Relaxed structures from a DFT study of these cases:
- a Ga dangling bond (backed by three N) with added H near the interface of SiO2 on GaN(1-100)
- a Ga dangling bond (backed by three N) near the interface of SiO2 on GaN(1-100)

They can include metastable forms and reference structures, such as a clean host or a free molecule. Learned potentials proposed many of the starting structures, and made any amorphous part.

A periodic cell (Ga80H4N80O70Si35), relaxed in r2SCAN:
269
Lattice="12.7344 0 0 0 10.3688 0 -0.7418 0.9081 25.2844" pbc="T T T"
N 10.925 4.689 0.409
Ga 10.922 2.728 0.608
N 4.589 4.859 0.627
Ga 1.406 8.053 0.61
N 10.869 9.89 0.635
N 1.478 10.041 0.599
Ga 1.413 2.799 0.691
N 7.72 4.607 0.714
N 1.412 4.75 0.672
Ga 10.978 7.925 0.678
Ga 4.603 2.897 0.815
Ga 4.517 8.099 0.795
N 4.628 10.034 0.806
N 7.697 10.049 0.831
Ga 7.754 2.698 0.986
H 6.896 7.742 1.363
Ga 12.528 0.241 1.5
Ga 12.496 5.42 1.478
N 12.529 2.188 1.584
Ga 9.361 5.383 1.551
Ga 2.977 5.486 1.598
N 9.407 7.285 1.592
N 12.592 7.372 1.592
Ga 9.323 0.179 1.698
Ga 2.997 0.296 1.693
N 9.43 2.144 1.733
N 2.991 2.244 1.69
Ga 6.184 5.393 1.669
N 2.927 7.428 1.676
Ga 6.179 0.247 1.812
N 6.114 2.207 1.838
N 6.048 7.342 1.767
Ga 12.514 2.821 3.423
N 2.974 4.814 3.437
N 9.348 4.763 3.423
N 12.507 4.784 3.354
Ga 9.341 7.958 3.399
Ga 12.529 8.003 3.43
N 12.532 9.967 3.373
Ga 9.383 2.813 3.524
Ga 2.969 2.858 3.511
N 6.151 4.794 3.508
Ga 2.937 8.028 3.51
N 9.349 9.919 3.51
N 2.97 9.985 3.497
Ga 6.152 2.842 3.616
Ga 6.141 8.012 3.595
N 6.149 9.951 3.603
Ga 1.351 5.429 4.344
Ga 10.942 5.423 4.344
Ga 1.353 0.249 4.372
Ga 7.778 0.221 4.446
Ga 10.957 0.213 4.37
N 1.361 2.204 4.386
N 10.969 2.171 4.417
Ga 4.546 5.439 4.413
Ga 7.775 5.417 4.394
N 1.356 7.38 4.419
N 4.523 7.384 4.45
N 7.766 7.362 4.415
N 10.95 7.37 4.384
Ga 4.542 0.251 4.457
N 4.537 2.203 4.465
N 7.781 2.179 4.45
Ga 1.362 2.834 6.224
Ga 10.943 2.826 6.238
N 1.364 4.79 6.196
N 4.557 4.793 6.249
N 7.762 4.782 6.236
N 10.938 4.782 6.2
Ga 10.952 8.005 6.225
N 1.368 9.972 6.214
N 10.95 9.959 6.219
Ga 4.553 2.84 6.282
Ga 7.77 2.827 6.272
Ga 1.367 8.016 6.256
Ga 4.538 8.018 6.287
Ga 7.767 8.005 6.256
N 4.545 9.967 6.275
N 7.76 9.957 6.273
Ga 2.948 5.43 7.145
Ga 12.515 5.425 7.149
N 2.949 2.193 7.152
N 6.165 2.192 7.167
N 9.359 2.188 7.186
N 12.52 2.188 7.161
Ga 6.167 5.425 7.155
Ga 9.359 5.416 7.155
N -0.203 7.377 7.206
N 2.946 7.382 7.214
N 6.151 7.376 7.169
N 9.367 7.368 7.159
Ga -0.209 10.602 7.156
Ga 2.946 10.609 7.165
Ga 6.153 10.604 7.162
Ga 9.365 10.601 7.156
Ga -0.225 2.833 8.985
Ga 2.957 2.834 8.973
Ga 6.166 2.837 8.995
Ga 9.344 2.83 9.023
N -0.222 4.79 8.994
N 2.951 4.792 8.978
N 6.169 4.79 8.996
N 9.354 4.781 8.999
Ga 6.144 8.013 9.009
Ga 9.371 8.013 8.988
N -0.207 9.962 8.991
N 2.953 9.968 8.995
N 6.144 9.963 8.986
N 9.353 9.968 8.99
Ga -0.183 8.014 9.058
Ga 2.951 8.023 9.067
N 1.367 2.175 9.867
N 4.564 2.182 9.866
N 10.933 2.197 9.947
Ga 4.556 5.438 9.879
Ga 7.769 5.403 9.937
Ga 1.367 5.452 9.914
N 7.765 7.356 9.863
Ga 1.375 10.579 9.94
Ga 4.549 10.591 9.91
Ga 7.738 10.62 9.876
Ga 10.944 10.606 9.912
N 7.741 2.207 9.954
Ga 10.929 5.41 9.954
N 4.549 7.388 9.984
N 10.951 7.364 9.955
N 1.396 7.397 10.087
Ga 1.375 2.868 11.643
Ga 7.772 8.031 11.648
Ga 4.549 2.844 11.663
N 1.358 4.831 11.725
N 4.559 4.801 11.683
N 4.528 9.956 11.731
N 7.72 9.976 11.676
N 10.946 9.951 11.729
Ga 7.713 2.831 11.814
Ga 10.939 2.846 11.784
N 7.785 4.773 11.798
N 10.905 4.794 11.808
Ga 10.955 8.002 11.776
N 1.382 9.931 11.765
Ga 4.572 8.022 11.85
Ga 1.408 8.011 12.022
N 2.949 2.226 12.525
N -0.166 2.146 12.621
N 9.335 2.145 12.648
N 6.248 7.331 12.615
Ga 9.323 10.581 12.598
N 6.087 2.137 12.716
Ga 2.981 5.412 12.66
Ga 6.146 5.375 12.655
N 9.319 7.418 12.655
Ga -0.206 10.545 12.698
Ga 6.132 10.543 12.667
Ga 2.958 10.613 12.724
Ga -0.217 5.368 12.757
Ga 9.34 5.437 12.812
N -0.246 7.322 12.916
N 3.097 7.368 13.116
H 9.361 2.42 13.633
Si 2.897 2.863 14.168
O 5.995 4.405 14.186
O 2.889 4.45 14.165
O 6.092 9.536 14.193
O 9.161 9.773 14.196
H 2.88 10.28 14.2
Si 0.037 2.761 14.252
Si 5.76 2.832 14.322
O -0.189 4.343 14.263
Si 6.37 7.963 14.262
Si 9.215 8.177 14.262
O -0.235 9.618 14.277
Si 12.146 8.077 14.521
O 9.46 5.027 14.589
O 1.509 2.3 14.789
O 4.277 2.351 14.825
Si 3.629 7.48 14.897
O 7.827 7.596 14.898
O 5.207 7.075 14.956
O 10.602 7.749 14.95
O 11.651 1.93 15.067
O 6.69 2.136 15.409
O 3.685 8.921 15.688
O 0.164 7.393 15.768
O 2.844 6.455 15.864
Si 9.354 4.714 16.163
O 7.899 4.126 16.516
Si 11.377 2.314 16.61
O 10.388 3.558 16.617
Si 7.273 2.685 16.807
O 8.259 1.468 17.129
O 9.596 5.892 17.243
O 0.048 2.75 17.267
Si 3.891 9.182 17.292
O 10.795 1.055 17.436
Si 0.087 7.611 17.386
Si 2.776 6.436 17.497
O 0.382 9.193 17.578
O 2.786 10.315 17.652
O 6.277 2.921 18.038
O 1.236 6.618 17.956
O 3.626 7.731 17.981
O 5.28 9.657 18.007
Si 9.364 1.078 18.197
O 3.405 5.116 18.181
O 11.466 7.311 18.193
Si 1.426 10.017 18.481
Si 10.107 6.547 18.623
Si 0.424 2.537 18.823
O 9.045 10.016 18.796
O 0.814 0.998 19.075
O 1.616 3.511 19.177
O 8.922 7.508 19.151
O 9.379 2.231 19.336
O 4.124 2.798 19.348
Si 3.098 4.035 19.358
Si 5.713 2.57 19.5
Si 5.621 9.866 19.607
O 11.914 2.953 19.744
O 1.814 9.034 19.678
Si 8.549 8.906 19.84
O 6.027 1.038 19.868
O 10.429 5.598 19.923
O 6.935 9.003 20.049
Si 10.573 2.394 20.424
O 4.304 9.554 20.524
O 6.351 3.482 20.687
O 3.192 4.661 20.836
Si 2.896 8.783 20.828
O 3.251 7.227 20.879
O 10.892 0.912 20.952
O 8.167 5.347 21.174
O 5.498 5.921 21.151
O 9.413 9.1 21.217
Si 9.768 5.082 21.321
O 10.07 3.495 21.486
Si 6.667 4.843 21.498
Si 3.905 5.924 21.503
O 12.056 8.988 21.777
Si 10.71 9.91 21.788
O 2.06 9.156 22.15
O 10.379 5.764 22.695
Si 0.579 9.294 22.795
O 6.585 4.726 23.12
O 3.566 5.842 23.096
O 0.309 10.88 23.123
O 10.51 10.416 23.303
O 2.637 0.917 23.825
O 8.22 11.143 23.808
O 5.451 11.185 23.848
O 8.287 6.518 23.931
Si 9.907 6.434 24.105
O 5.687 6.89 24.194
O 0.547 8.431 24.158
Si 9.78 1.062 24.287
Si 1.102 1.301 24.259
Si 6.89 5.814 24.264
O 10.153 2.617 24.361
O 0.793 2.864 24.367
Si 4.079 6.662 24.376
O 10.406 7.924 24.359
Si 4.034 1.345 24.484
Si 6.866 1.309 24.541
O 4.063 2.939 24.543
O 3.505 8.14 24.506
O 7.006 2.88 24.63
Ga 7.481 8.911 24.862
H 0.696 5.998 24.991

A periodic cell (Ga80H4N80O70Si35, charge +2), relaxed in r2SCAN:
269
Lattice="12.7344 0 0 0 10.3688 0 -0.7418 0.9081 25.2844" pbc="T T T"
Ga 8.539 8.395 0.265
N 10.887 4.713 0.375
Ga 10.908 2.732 0.544
N 1.413 4.743 0.649
N 4.594 4.85 0.604
Ga 1.449 8.04 0.597
N 1.468 10.034 0.599
Ga 1.411 2.799 0.667
N 7.716 4.631 0.669
Ga 11.166 7.911 0.664
N 10.862 9.853 0.656
Ga 7.733 2.706 0.832
Ga 4.593 2.886 0.763
Ga 4.478 8.084 0.807
N 4.614 10.017 0.804
N 7.67 9.973 0.867
H 6.826 7.708 1.327
Ga 12.562 0.252 1.529
N 12.498 2.195 1.54
Ga 9.347 5.333 1.515
Ga 12.516 5.388 1.482
N 9.42 7.32 1.502
Ga 2.977 5.472 1.595
N 12.65 7.34 1.628
Ga 2.98 0.294 1.699
N 2.993 2.239 1.657
N 9.39 2.191 1.677
Ga 6.157 5.369 1.67
N 2.919 7.413 1.695
Ga 9.377 0.289 1.76
N 6.147 2.192 1.77
N 6.006 7.32 1.773
Ga 6.108 0.253 1.851
N 12.505 4.779 3.34
Ga 12.507 2.822 3.412
N 2.973 4.807 3.422
N 9.346 4.803 3.379
N 12.527 9.972 3.373
Ga 9.362 2.844 3.505
Ga 2.969 2.854 3.496
N 6.15 4.783 3.49
Ga 2.933 8.023 3.528
Ga 9.337 7.999 3.462
Ga 12.552 8.01 3.458
N 9.342 9.942 3.503
N 2.966 9.98 3.491
Ga 6.157 2.836 3.581
Ga 6.122 8.012 3.609
N 6.142 9.951 3.608
Ga 10.947 5.421 4.343
N 10.939 7.375 4.344
Ga 10.966 0.232 4.394
Ga 1.358 0.251 4.388
N 1.356 2.203 4.357
N 4.545 2.2 4.43
N 7.779 2.193 4.423
N 10.947 2.186 4.381
Ga 1.356 5.422 4.35
Ga 4.539 5.429 4.416
Ga 7.763 5.42 4.391
N 1.356 7.374 4.428
N 4.52 7.377 4.448
N 7.764 7.369 4.389
Ga 7.762 0.241 4.467
Ga 4.526 0.252 4.476
Ga 1.361 2.831 6.22
Ga 10.934 2.829 6.234
N 1.361 4.784 6.183
N 4.556 4.787 6.234
N 7.761 4.786 6.213
N 10.931 4.786 6.176
Ga 10.947 8.007 6.235
N 1.365 9.969 6.21
N 10.945 9.959 6.208
Ga 4.553 2.836 6.272
Ga 7.763 2.832 6.271
Ga 1.368 8.014 6.274
Ga 4.532 8.013 6.301
Ga 7.759 8.008 6.271
N 4.541 9.963 6.272
N 7.756 9.958 6.264
N 2.949 2.19 7.132
N 12.513 2.187 7.137
Ga 12.513 5.42 7.148
N 9.362 7.368 7.143
N 6.162 2.19 7.15
N 9.352 2.19 7.167
Ga 2.947 5.423 7.15
Ga 6.162 5.421 7.159
Ga 9.354 5.416 7.157
N 2.944 7.375 7.211
N 6.149 7.372 7.159
N 12.522 7.373 7.189
Ga -0.21 10.601 7.165
Ga 2.943 10.606 7.178
Ga 6.146 10.603 7.174
Ga 9.359 10.604 7.165
Ga -0.23 2.828 8.981
Ga 2.958 2.828 8.974
Ga 6.162 2.833 8.998
Ga 9.338 2.827 9.026
N -0.226 4.784 8.977
N 2.95 4.784 8.968
N 6.167 4.785 8.984
N 9.348 4.777 8.984
Ga 6.14 8.008 9.019
Ga 9.367 8.009 8.994
N -0.211 9.957 8.982
N 2.951 9.962 8.991
N 6.142 9.957 8.98
N 9.349 9.964 8.981
Ga -0.187 8.009 9.064
Ga 2.949 8.018 9.078
N 1.363 2.168 9.85
N 4.563 2.176 9.862
N 7.737 2.203 9.948
N 10.928 2.191 9.931
Ga 1.364 5.446 9.912
Ga 4.554 5.431 9.883
Ga 7.765 5.397 9.941
N 7.763 7.349 9.856
N 10.947 7.358 9.944
Ga 1.372 10.573 9.944
Ga 4.547 10.585 9.919
Ga 7.734 10.617 9.883
Ga 10.941 10.601 9.915
Ga 10.926 5.404 9.951
N 4.548 7.381 9.98
N 1.391 7.391 10.076
Ga 1.369 2.861 11.637
Ga 4.55 2.835 11.674
N 1.355 4.823 11.713
N 4.557 4.792 11.679
Ga 7.77 8.025 11.65
N 10.943 9.943 11.721
N 4.528 9.95 11.731
N 7.718 9.97 11.673
Ga 7.707 2.825 11.825
Ga 10.935 2.84 11.779
N 7.781 4.766 11.793
N 10.903 4.787 11.793
Ga 10.954 7.995 11.777
N 1.379 9.924 11.758
Ga 4.571 8.016 11.858
Ga 1.407 8.006 12.031
N 2.942 2.218 12.514
N -0.173 2.137 12.607
N 9.334 2.138 12.641
N 6.247 7.324 12.611
N 9.319 7.412 12.648
Ga 9.322 10.573 12.599
N 6.088 2.131 12.736
Ga 2.977 5.406 12.659
Ga 6.142 5.37 12.659
Ga -0.209 10.539 12.697
Ga 6.131 10.538 12.676
Ga 2.954 10.608 12.725
Ga -0.22 5.362 12.752
Ga 9.34 5.432 12.806
N -0.248 7.314 12.908
N 3.095 7.362 13.112
H 9.368 2.414 13.626
Si 0.025 2.753 14.242
Si 2.879 2.856 14.162
O 2.868 4.444 14.159
O 5.984 4.402 14.187
O 6.095 9.527 14.195
O 9.159 9.764 14.193
H 2.874 10.264 14.198
Si 5.743 2.832 14.346
O -0.198 4.335 14.251
Si 6.372 7.954 14.263
Si 9.216 8.168 14.261
O -0.234 9.609 14.27
Si 12.147 8.069 14.519
O 9.479 5.017 14.574
O 1.495 2.285 14.775
O 4.255 2.342 14.817
O 5.207 7.068 14.95
Si 3.631 7.478 14.9
O 7.829 7.582 14.893
O 10.604 7.738 14.945
O 11.637 1.926 15.059
O 6.626 2.16 15.485
O 3.69 8.92 15.689
O 0.17 7.383 15.762
O 2.852 6.452 15.869
Si 9.367 4.719 16.15
O 7.901 4.156 16.5
Si 11.381 2.317 16.603
O 10.389 3.558 16.622
Si 7.279 2.726 16.842
O 8.275 1.505 17.121
O 9.623 5.899 17.225
O 0.059 2.754 17.25
Si 3.898 9.189 17.29
O 10.808 1.064 17.448
Si 0.101 7.611 17.378
Si 2.787 6.441 17.5
O 0.402 9.192 17.563
O 2.8 10.325 17.66
O 1.245 6.618 17.96
O 3.631 7.741 17.989
O 5.287 9.669 18.011
O 6.378 2.986 18.148
Si 9.37 1.095 18.188
O 3.427 5.13 18.195
O 11.48 7.33 18.196
Si 1.433 10.022 18.471
Si 10.121 6.561 18.6
Si 0.441 2.539 18.802
O 9.031 10.032 18.779
O 0.809 0.997 19.07
O 8.924 7.51 19.128
O 1.647 3.494 19.165
O 9.388 2.233 19.35
O 4.164 2.815 19.369
Si 3.119 4.036 19.355
Si 5.745 2.577 19.561
Si 5.626 9.87 19.605
O 11.938 2.974 19.732
O 1.811 9.042 19.682
Si 8.542 8.908 19.804
O 6.043 1.036 19.902
O 10.441 5.623 19.921
O 6.936 8.998 20.052
Si 10.601 2.413 20.406
O 4.312 9.56 20.534
O 6.332 3.442 20.83
O 3.195 4.664 20.843
Si 2.901 8.794 20.818
O 3.258 7.238 20.912
O 10.929 0.931 20.951
O 8.157 5.34 21.122
O 5.511 5.917 21.2
O 9.42 9.106 21.184
Si 9.753 5.086 21.283
O 10.1 3.514 21.484
Si 6.682 4.848 21.533
Si 3.91 5.923 21.5
Si 10.725 9.907 21.724
O 12.059 8.973 21.768
O 2.066 9.171 22.152
O 10.243 5.786 22.712
Si 0.582 9.282 22.778
O 3.623 5.832 23.111
O 0.272 10.86 23.134
O 6.728 4.851 23.191
O 10.475 10.402 23.256
O 2.605 0.92 23.828
O 5.409 11.043 23.854
O 8.253 6.897 24.048
O 8.158 10.653 24.028
Si 9.874 6.527 24.091
Si 1.067 1.295 24.249
O 5.681 7.067 24.239
O 0.548 8.427 24.155
Si 9.778 0.958 24.305
O 9.955 2.535 24.344
O 0.748 2.855 24.35
Si 6.908 6.023 24.263
Si 4.073 6.699 24.37
O 10.523 7.957 24.35
Si 6.807 1.172 24.506
Si 4.007 1.302 24.477
O 7.098 2.709 24.526
O 4.15 2.889 24.518
O 3.428 8.144 24.519
H 0.694 5.999 24.97

A periodic cell (Ga80H4N80O70Si35, charge +1, net moment 1 μB), relaxed in r2SCAN:
269
Lattice="12.7344 0 0 0 10.3688 0 -0.7418 0.9081 25.2844" pbc="T T T"
Ga 8.297 8.172 0.173
N 10.9 4.711 0.398
Ga 10.918 2.737 0.574
N 4.582 4.841 0.614
Ga 11.072 7.943 0.649
Ga 1.41 8.048 0.601
N 10.878 9.892 0.632
N 1.478 10.038 0.594
Ga 1.415 2.798 0.675
N 7.713 4.633 0.697
N 1.405 4.747 0.658
Ga 4.598 2.879 0.786
Ga 4.46 8.086 0.799
N 4.631 10.016 0.804
N 7.723 9.98 0.83
Ga 7.744 2.715 0.912
H 6.774 7.703 1.341
Ga 12.548 0.252 1.504
Ga 9.353 5.364 1.531
Ga 12.5 5.409 1.477
N 12.517 2.197 1.56
Ga 2.969 5.474 1.595
N 9.405 7.327 1.553
N 12.6 7.362 1.606
Ga 9.37 0.236 1.716
Ga 2.993 0.293 1.693
N 2.993 2.238 1.674
N 9.41 2.17 1.702
Ga 6.151 5.363 1.675
N 2.896 7.415 1.689
Ga 6.162 0.237 1.819
N 6.137 2.187 1.804
N 5.961 7.308 1.799
N 12.504 4.785 3.345
Ga 12.513 2.825 3.414
N 2.97 4.809 3.429
N 9.347 4.789 3.396
Ga 9.337 7.99 3.437
Ga 12.536 8.011 3.44
N 12.531 9.974 3.367
Ga 9.374 2.83 3.511
Ga 2.969 2.854 3.502
N 6.146 4.779 3.504
Ga 2.927 8.024 3.521
N 9.349 9.938 3.499
N 2.969 9.98 3.491
Ga 6.154 2.829 3.599
Ga 6.119 8.01 3.617
N 6.152 9.949 3.598
Ga 1.351 5.426 4.347
Ga 10.944 5.424 4.343
Ga 10.964 0.227 4.378
Ga 1.356 0.25 4.377
N 1.358 2.205 4.37
N 4.54 2.198 4.448
N 7.783 2.187 4.436
N 10.959 2.183 4.396
Ga 4.538 5.43 4.418
Ga 7.767 5.417 4.39
N 1.347 7.377 4.424
N 7.761 7.366 4.399
N 10.939 7.376 4.361
Ga 4.535 0.249 4.462
Ga 7.774 0.233 4.454
N 4.511 7.378 4.458
Ga 1.361 2.832 6.221
Ga 10.939 2.829 6.234
N 1.361 4.787 6.189
N 4.554 4.788 6.243
N 7.76 4.784 6.223
N 10.933 4.786 6.186
Ga 10.948 8.007 6.228
N 1.367 9.971 6.209
N 10.947 9.961 6.21
Ga 4.553 2.836 6.277
Ga 7.766 2.83 6.271
Ga 1.364 8.016 6.265
Ga 4.53 8.014 6.299
Ga 7.761 8.006 6.263
N 4.544 9.964 6.27
N 7.759 9.957 6.264
N 2.949 2.191 7.141
N 12.516 2.188 7.147
Ga 2.945 5.426 7.148
Ga 12.513 5.423 7.148
N 9.363 7.368 7.149
N 6.164 2.191 7.158
N 9.356 2.19 7.175
Ga 6.163 5.422 7.156
Ga 9.355 5.417 7.155
N -0.211 7.375 7.196
N 2.94 7.378 7.215
N 6.148 7.374 7.163
Ga -0.21 10.602 7.158
Ga 2.945 10.607 7.169
Ga 6.15 10.603 7.165
Ga 9.362 10.603 7.158
Ga -0.228 2.83 8.982
Ga 2.957 2.83 8.973
Ga 6.164 2.834 8.996
Ga 9.34 2.829 9.023
N -0.225 4.787 8.984
N 2.95 4.787 8.973
N 6.168 4.787 8.989
N 9.35 4.779 8.99
Ga 6.141 8.01 9.014
Ga 9.368 8.011 8.99
N -0.209 9.959 8.984
N 2.952 9.965 8.99
N 6.143 9.959 8.98
N 9.351 9.966 8.983
Ga -0.186 8.011 9.06
Ga 2.948 8.02 9.074
N 1.364 2.171 9.856
N 4.564 2.179 9.864
N 10.93 2.194 9.937
Ga 1.364 5.449 9.912
Ga 4.555 5.434 9.88
Ga 7.766 5.399 9.939
N 7.763 7.352 9.858
N 10.948 7.361 9.948
Ga 1.373 10.575 9.94
Ga 4.548 10.588 9.912
Ga 7.736 10.618 9.877
Ga 10.943 10.603 9.912
N 7.739 2.205 9.95
Ga 10.927 5.407 9.951
N 4.547 7.384 9.981
N 1.392 7.393 10.081
Ga 1.371 2.863 11.638
Ga 7.771 8.027 11.648
Ga 4.55 2.838 11.669
N 1.356 4.826 11.717
N 4.558 4.796 11.68
N 10.945 9.946 11.723
N 4.528 9.953 11.729
N 7.719 9.972 11.672
Ga 7.709 2.827 11.82
Ga 10.937 2.843 11.779
N 7.783 4.769 11.795
N 10.904 4.79 11.798
Ga 10.955 7.998 11.776
N 1.381 9.927 11.759
Ga 4.571 8.018 11.854
Ga 1.407 8.008 12.026
N 2.945 2.221 12.518
N -0.17 2.14 12.612
N 9.335 2.141 12.643
N 6.248 7.327 12.611
Ga 9.323 10.576 12.597
N 6.088 2.133 12.728
Ga 2.979 5.408 12.659
Ga 6.144 5.371 12.657
N 9.319 7.415 12.65
Ga -0.207 10.541 12.696
Ga 6.132 10.54 12.67
Ga 2.956 10.609 12.723
Ga -0.219 5.364 12.754
Ga 9.34 5.434 12.809
N -0.247 7.316 12.911
N 3.096 7.364 13.113
H 9.365 2.415 13.628
Si 0.029 2.755 14.245
Si 2.886 2.858 14.163
O 2.876 4.446 14.16
O 5.988 4.402 14.187
O 6.094 9.53 14.192
O 9.159 9.768 14.192
H 2.878 10.269 14.197
Si 5.75 2.831 14.337
O -0.195 4.337 14.255
Si 6.372 7.957 14.261
Si 9.216 8.172 14.261
O -0.231 9.611 14.272
Si 12.148 8.071 14.52
O 9.473 5.027 14.582
O 1.5 2.29 14.78
O 4.263 2.346 14.82
Si 3.632 7.478 14.898
O 7.829 7.588 14.894
O 10.603 7.745 14.947
O 5.208 7.07 14.95
O 11.642 1.925 15.059
O 6.65 2.148 15.456
O 3.691 8.918 15.689
O 0.167 7.382 15.764
O 2.852 6.45 15.866
Si 9.361 4.716 16.156
O 7.899 4.141 16.502
Si 11.377 2.31 16.602
O 10.386 3.552 16.615
Si 7.278 2.706 16.83
O 8.268 1.485 17.126
O 9.61 5.891 17.239
O 0.05 2.747 17.255
Si 3.899 9.183 17.292
O 10.8 1.053 17.437
Si 0.098 7.603 17.381
Si 2.787 6.434 17.498
O 0.398 9.184 17.568
O 2.797 10.316 17.657
O 1.245 6.61 17.956
O 3.631 7.732 17.984
O 5.289 9.658 18.01
O 6.342 2.962 18.108
Si 9.369 1.085 18.193
O 3.425 5.12 18.188
O 11.478 7.311 18.195
Si 1.432 10.014 18.475
Si 10.117 6.551 18.615
Si 0.435 2.532 18.807
O 9.04 10.027 18.796
O 0.81 0.991 19.067
O 8.932 7.511 19.145
O 1.641 3.492 19.153
O 9.392 2.238 19.337
O 4.154 2.805 19.364
Si 3.114 4.03 19.353
Si 5.739 2.57 19.541
Si 5.629 9.862 19.608
O 11.936 2.962 19.74
O 1.816 9.034 19.681
Si 8.552 8.908 19.832
O 6.041 1.031 19.885
O 10.434 5.607 19.926
O 6.941 8.995 20.054
Si 10.594 2.403 20.413
O 4.313 9.551 20.528
O 6.348 3.448 20.78
O 3.185 4.657 20.838
Si 2.904 8.781 20.821
O 10.911 0.92 20.949
O 3.261 7.225 20.889
O 8.164 5.339 21.167
O 5.503 5.904 21.177
O 9.423 9.104 21.21
Si 9.764 5.08 21.308
O 10.091 3.501 21.486
Si 6.676 4.838 21.531
Si 3.906 5.914 21.5
O 12.066 8.982 21.766
Si 10.725 9.911 21.763
O 2.071 9.151 22.152
O 10.322 5.769 22.709
Si 0.587 9.288 22.781
O 3.59 5.828 23.101
O 0.312 10.875 23.113
O 6.65 4.793 23.173
O 10.532 10.418 23.289
O 2.634 0.903 23.828
O 8.216 10.968 23.853
O 5.443 11.106 23.851
O 8.271 6.716 23.984
Si 9.89 6.486 24.095
Si 1.098 1.295 24.248
O 5.672 6.989 24.221
O 0.544 8.434 24.154
Si 9.779 1.031 24.273
O 10.068 2.601 24.344
Si 6.895 5.941 24.264
O 0.79 2.858 24.356
Si 4.067 6.673 24.372
O 10.475 7.942 24.353
Si 6.862 1.237 24.494
Si 4.034 1.313 24.476
O 4.107 2.906 24.527
O 3.441 8.127 24.518
O 7.027 2.796 24.596
H 0.692 6 24.978
